crystal  space group  case  method  remark  result
LiNiSiO4  Pnma  -  r2SCAN+U  the magnetic order is undecided  net magnetic moment μ 0.1 μB/atom
Co3MnTa4Te8  P3m1  -  r2SCAN+rVV10  the magnetic order is undecided  largest local moment 2.61 Bohr magnetons; μ0M 0.00 T; magnitude of the spin polarisation of the Fermi-level density of states 0.00 %; energy by which FM order is favored over the best competing order -3 meV per magnetic atom
Mo2O5Sr  R3m  -  r²SCAN  -  largest local moment 1.00 Bohr magnetons; μ0M 0.00 T; magnitude of the spin polarisation of the Fermi-level density of states 0.00 %
Cu2Ga2O5  Pna21  -  r²SCAN  -  formation energy from the elements -1.4 eV atom⁻¹
Ga6Se  P-1  -  r²SCAN  -  net magnetic moment μ 0.0 μB/atom
FePt2Sc  I4/mmm  -  r²SCAN  -  mass density 13.14 g/cm3; energy above the lowest-energy combination of other phases 107 meV atom⁻¹; cohesive energy Ec 5.82 eV atom⁻¹; N(EF) 0.43 per eV per atom
Zr6SnSi2  P-62m  -  r²SCAN  -  mass density 6.34 g/cm3; energy above the lowest-energy combination of other phases 144 meV atom⁻¹; cohesive energy Ec 5.80 eV atom⁻¹; N(EF) 0.60 per eV per atom
Cr2Ge2Th  I4/mmm  (112) slab  GGA-PBEsol  -  E_vac − EF 4.1 eV
AsFTi2  R-3m  -  r2SCAN+rVV10  -  mass density 5.25 g/cm3; energy above the lowest-energy combination of other phases 378 meV atom⁻¹; cohesive energy Ec 4.98 eV atom⁻¹; N(EF) 0.49 per eV per atom
AlCrFeScTe6  P-31c  -  r2SCAN+rVV10  -  cell volume per atom 26 Å³ per atom
Ni2O(PO4)  I41/amd  -  r2SCAN+U  -  largest local moment 1.47 Bohr magnetons; μ0M 0.42 T; magnitude of the spin polarisation of the Fermi-level density of states 100 %; energy by which FM order is favored over the best competing order 6 meV per magnetic atom
ScGeNbO6  P-1  -  r²SCAN  -  cell volume per atom 11 Å³ per atom
In2Ti5W3  P4/mmm  -  r²SCAN  -  formation energy from the elements -0.2 eV atom⁻¹
BaIr3La5  C2/m  -  r²SCAN  -  mass density 7.34 g/cm3; energy above the lowest-energy combination of other phases 15 meV atom⁻¹; N(EF) 0.68 per eV per atom
O5TiZn3  Pmn21  -  r²SCAN  -  formation energy from the elements -2.2 eV atom⁻¹
CO2Ti2  C2/m  -  r2SCAN+rVV10  -  computed Eg^dir 0.92 eV